a free-standing (010) film of 5 cation layers cut from non-polar orthorhombic (Pbcn) HfO2, indexed on a 4.9 × 5.7 × 5.2 Å cell, bare by LDA on r2SCAN+rVV10 geometries (remark: not checked against measurements) → γ_surf (mean of both faces) 1.63 J/m^2, total energy relative to the bulk m-phase (P21/c) 702.4 meV per cation, E(parent bulk) − E(monoclinic P21/c bulk) 184.9 meV per cation, absolute vacuum-level difference between the two surfaces 0.01 eV
free-standing (001) slab of tetragonal (P42/nmc) ZrO2 with 6 cation layers, indices referred to a 3.6 × 3.6 × 5.2 Å cell, 1 × (2 N substituting for 3 O) per 26 Å² surface cell on each side by LDA on r2SCAN+rVV10 geometries (remark: not checked against measurements; it may have no barrier to the lower form; only metastable) → γ_surf (mean of both faces, relative to the crystal and free NH3 and H2O at 0 K) 5.24 J/m^2, energy above the monoclinic bulk (space group P21/c), with NH3 and H2O referenced to the free molecules at 0 K 1463.4 meV per cation, energy to replace 3 O of the bare film with 2 N, using NH3 and producing H2O (negative if favored) 5.768 eV, absolute vacuum-level difference between the two surfaces 0.01 eV
free-standing (101) slab of tetragonal (P42/nmc) Hf0.5Zr0.5O2 with 5 cation layers, indices based on a 3.6 × 3.6 × 5.2 Å unit cell, layered Hf/Zr ordering, 3 adsorbed H2O per face, 45 Å² surface cell by r2SCAN+rVV10 (remark: this method missed its lab check; it may have no barrier to the lower form; only metastable) → γ_surf (mean of both faces, relative to the crystal and free H2O at 0 K) 0.05 J/m^2, E_ads per H2O on the clean slab (negative if exothermic) -1.366 eV